Computed values

When moschelite (HgI) (+1.5% uniaxial strain along [100], other dimensions held) is calculated with r²SCAN+D3(BJ), the E_strained − E_unstrained is 0.337 meV per atom and the σ (uniaxial, tension positive) is 0.220 GPa.

When the bismuth ruthenium oxide BiRuO3 (space group R3c) (-3.6% biaxial strain in the (0001) plane, other dimensions held) is calculated with PET-OMAD-S (machine-learned potential), the E_strained − E_unstrained is 53.32 meV per atom and the average in-plane stress (σ_xx + σ_yy)/2 (tensile > 0) is -21.98 GPa.

When ordered Hf0.5Zr0.5NbO4 (space group Pmm2) (-0.5% biaxial strain in the (001) plane) is calculated with PET-MAD-S 1.6 (machine-learned potential), the E_strained − E_unstrained is 0.971 meV per atom and the average in-plane stress (σ_xx + σ_yy)/2 (tensile > 0) is -2.896 GPa.

When the aluminum indium gallium arsenide AlIn2Ga3As6 (space group P31m) (+4.5% shear strain between [11-20] and [0001]) is calculated with CHGNet 0.3.0+D3(BJ) (machine-learned potential), the E_strained − E_unstrained is 0.740 meV per atom and the shearing stress (τ) is 0.278 GPa.

When T2-phase NaNbO3 (+1% biaxial strain in the (110) plane) is calculated with CHGNet 0.3.0 (machine-learned potential), the E_strained − E_unstrained is 2.840 meV per atom and the average in-plane stress (σ_xx + σ_yy)/2 (tensile > 0) is 3.637 GPa.

We ran PBE+D3 on a sheet of GeC (+1.6% uniaxial strain along a shortest lattice vector) and found that its E_strained − E_unstrained is 5.121 meV per atom and its in-plane uniaxial stress (+ tensile, − compressive) is 2.240 N/m.

When wurtzite CdS (space group P6_3mc) (+1% biaxial strain in the (10-10) plane) is calculated with GGA-PBEsol, the E_strained − E_unstrained is 1.022 meV per atom and the average in-plane stress (σ_xx + σ_yy)/2 (tensile > 0) is 0.809 GPa.

When HfO2 (space group Pbca) (+2.4% biaxial strain in the (001) plane, other dimensions held) is calculated with SevenNet-0 (machine-learned potential), the E_strained − E_unstrained is 19.39 meV per atom and the average in-plane stress (σ_xx + σ_yy)/2 (tensile > 0) is 10.58 GPa.

We ran PBEsol+D3 on ordered ZnSe0.5Te0.5 (space group P3m1) (+2% biaxial strain in the (0001) plane) and found that its E_strained − E_unstrained is 6.616 meV per atom and its average in-plane stress (σ_xx + σ_yy)/2 (tensile > 0) is 2.040 GPa.

We ran vdW-DF-cx on InGaZnO4 (space group R3m) (+2.4% biaxial strain in the (0001) plane) and found that its E_strained − E_unstrained is 10.01 meV per atom and its average in-plane stress (σ_xx + σ_yy)/2 (tensile > 0) is 5.276 GPa.

We ran MACE-MPA-0 (machine-learned potential) on the lithium barium magnesium silicide Li4BaMgSi2 (space group Pmm2) (-1.2% biaxial strain in the (100) plane) (remark: doubtful: it relaxed to a cell whose proportions differ from the given one's by over 8%) and found that its E_strained − E_unstrained is 0.929 meV per atom and its average in-plane stress (σ_xx + σ_yy)/2 (tensile > 0) is -0.613 GPa.

When ordered Ga0.25Al0.75Sb0.5As0.5 (space group Pm) (+2% uniaxial strain along [010], other dimensions held) is calculated with GGA-PBEsol, the E_strained − E_unstrained is 3.287 meV per atom and the σ (uniaxial, tension positive) is 2.049 GPa.